Computed values

orthorhombic LaCo₃B₂ [No. 63]
functional: r2SCAN meta-GGA
D_calc: 7.26 g/cm³
decomposition energy ΔEd (compound minus competing phases): 81 meV per atom
energy of cohesion: 5.37 eV atom⁻¹
electronic DOS g(EF): 0.49 per eV per atom

tetragonal TaNbS [No. 129]
functional: r2SCAN+rVV10
D_calc: 9.96 g/cm³
decomposition energy ΔEd (compound minus competing phases): 46 meV per atom
energy of cohesion: 6.81 eV atom⁻¹
electronic DOS g(EF): 0.57 per eV per atom

α-manganese telluride [No. 194]
functional: HSE06 hybrid DFT
D_calc: 6.05 g/cm³
experimental value: density 6 g/cm³ (hexagonal, 298 K)

trigonal GdSiI [No. 164]
functional: r2SCAN+rVV10
D_calc: 6.22 g/cm³
decomposition energy ΔEd (compound minus competing phases): -35 meV per atom
energy of cohesion: 4.68 eV atom⁻¹
electronic DOS g(EF): 0.26 per eV per atom

rhombohedral PbCoTc₂O₆ [No. 146]
functional: r2SCAN+U
D_calc: 7.88 g/cm³
decomposition energy ΔEd (compound minus competing phases): 90 meV per atom

triclinic LiNiF₄ [No. 1]
functional: r2SCAN+U
D_calc: 3.98 g/cm³
decomposition energy ΔEd (compound minus competing phases): 41 meV per atom

BaPrNiO4 [P4/nmm]
functional: r2SCAN meta-GGA
D_calc: 6.57 g/cm³
decomposition energy ΔEd (compound minus competing phases): 73 meV per atom
electronic DOS g(EF): 0.35 per eV per atom

rhombohedral Os₅Ir₇ [No. 148], no spin
functional: r2SCAN meta-GGA
D_calc: 22.51 g/cm³
energy of cohesion: 7.51 eV atom⁻¹
electronic DOS g(EF): 0.613 per eV per atom

GeSiF8 [I41/a]
functional: r2SCAN+D4
D_calc: 3.05 g/cm³
decomposition energy ΔEd (compound minus competing phases): 9 meV per atom

trigonal Mn₅Bi₂Se₂ [No. 164]
functional: r2SCAN+rVV10
D_calc: 6.48 g/cm³
energy of cohesion: 3.38 eV atom⁻¹
electronic DOS g(EF): 0.076 per eV per atom

hexagonal NbMo₂B₆ [No. 191]
functional: r2SCAN meta-GGA
D_calc: 7.26 g/cm³
decomposition energy ΔEd (compound minus competing phases): 124 meV per atom
energy of cohesion: 6.52 eV atom⁻¹
electronic DOS g(EF): 0.47 per eV per atom

NbVO4 [I41]
functional: r2SCAN+rVV10
D_calc: 5.24 g/cm³
energy of cohesion: 6.70 eV atom⁻¹

hexagonal LiNbVO₃ [No. 186]
functional: r2SCAN meta-GGA
D_calc: 5.63 g/cm³
decomposition energy ΔEd (compound minus competing phases): 117 meV per atom
energy of cohesion: 5.90 eV atom⁻¹

rhombohedral FeRhO₃ [No. 161]
functional: PBE+U
D_calc: 6.44 g/cm³

TiIrH [P4/mmm]
functional: r2SCAN meta-GGA
D_calc: 12.61 g/cm³
decomposition energy ΔEd (compound minus competing phases): 77 meV per atom
energy of cohesion: 5.34 eV atom⁻¹
electronic DOS g(EF): 0.36 per eV per atom

ZrRhBi [F-43m]
functional: r2SCAN meta-GGA
D_calc: 10.19 g/cm³
decomposition energy ΔEd (compound minus competing phases): -235 meV per atom
energy of cohesion: 5.31 eV atom⁻¹

trigonal KAlW₂O₈ (potassium aluminum tungstate) [No. 164]
functional: r2SCAN meta-GGA
D_calc: 4.96 g/cm³
decomposition energy ΔEd (compound minus competing phases): 11 meV per atom
energy of cohesion: 6.15 eV atom⁻¹

cubic Ba₂AgNbO₆ [No. 225]
functional: r2SCAN meta-GGA
D_calc: 6.68 g/cm³
decomposition energy ΔEd (compound minus competing phases): 62 meV per atom
energy of cohesion: 5.43 eV atom⁻¹

LiHoO2 [I41/amd]
functional: optB86b-vdW
D_calc: 6.78 g/cm³
decomposition energy ΔEd (compound minus competing phases): 22 meV per atom

alpha-iron
functional: DFT (PBE)
D_calc: 8.17 g/cm³
decomposition energy ΔEd (compound minus competing phases): 0 meV per atom
energy of cohesion: 4.91 eV atom⁻¹
electronic DOS g(EF): 0.98 per eV per atom
experimental value: density 7897 kg/m³ (293 K), cohesive energy 406 kJ/mol (heat of atomization)

trigonal NaNiGaF₆ [No. 163]
functional: r2SCAN+U
D_calc: 3.96 g/cm³
decomposition energy ΔEd (compound minus competing phases): 0 meV per atom

orthorhombic BaThO₃ (barium thorate) [No. 62]
functional: r2SCAN meta-GGA
D_calc: 7.58 g/cm³
decomposition energy ΔEd (compound minus competing phases): 10 meV per atom
energy of cohesion: 6.93 eV atom⁻¹
experimental value: BaThO3 (phase not stated): density 7.66 g/cm³

Bi2UO6 [P-3m1]
functional: r2SCAN+rVV10
D_calc: 10.09 g/cm³
decomposition energy ΔEd (compound minus competing phases): 7 meV per atom
energy of cohesion: 5.40 eV atom⁻¹

triclinic SbSe₇I [No. 2]
functional: r2SCAN+D4
D_calc: 4.73 g/cm³
decomposition energy ΔEd (compound minus competing phases): 63 meV per atom

scheelite-type silver perrhenate
functional: r2SCAN meta-GGA
D_calc: 7.13 g/cm³
energy of cohesion: 5.04 eV atom⁻¹
experimental value: density 6.933 g/cm³

NaCoF3 [Pnma]
functional: r2SCAN+U
D_calc: 3.94 g/cm³
decomposition energy ΔEd (compound minus competing phases): -28 meV per atom

cubic NaUF₆ [No. 225]
functional: r2SCAN meta-GGA
D_calc: 3.77 g/cm³
decomposition energy ΔEd (compound minus competing phases): -48 meV per atom
energy of cohesion: 5.14 eV atom⁻¹

CaMn2TiO6 [R3]
functional: DFT (PBE)
D_calc: 4.41 g/cm³
decomposition energy ΔEd (compound minus competing phases): 50 meV per atom
energy of cohesion: 5.73 eV atom⁻¹

alpha-bismuth oxide
functional: DFT (PBE)
D_calc: 8.93 g/cm³
decomposition energy ΔEd (compound minus competing phases): -46 meV per atom
energy of cohesion: 4.08 eV atom⁻¹
experimental value: density 9.2 g/cm³ (α, directly measured density), cohesive energy 3.61 eV per atom (heats of formation)

MnSO4 [Cmcm]
functional: r2SCAN+rVV10
D_calc: 3.54 g/cm³
energy of cohesion: 4.76 eV atom⁻¹
experimental value: density 3.47 g/cm³ (α, X-ray density, from lattice constants)

Gd2Re2I [P63/mmc]
functional: r2SCAN+rVV10
D_calc: 10.30 g/cm³
energy of cohesion: 5.72 eV atom⁻¹
electronic DOS g(EF): 0.398 per eV per atom

tetragonal KTlSe₂ [No. 122]
functional: r2SCAN meta-GGA
D_calc: 4.89 g/cm³
decomposition energy ΔEd (compound minus competing phases): 42 meV per atom
energy of cohesion: 2.76 eV atom⁻¹